DFT results

| Formula | Functional | Remark | Reaction energy (each species adsorbed separately) [eV] |
|---|---|---|---|
| the reaction cyclo[C(CHCH2)CCHCHCH]* → cyclo[C(CHCH2)CCCHCH]* + H* on Ru(10-15) | rev-vdW-DF2 | not checked against measurements | 0.04 |